First-principles data

AlSb, point defect Na_Al by r2SCAN+rVV10 => nearest-neighbor Na-Sb distance (charge state -1) 2.81 Å, off-centre displacement of the Na atom at charge -1 0.76 Å, nearest-neighbor Na-Sb distance (charge state -2) 2.74 Å, off-centre displacement of the Na atom at charge -2 0.63 Å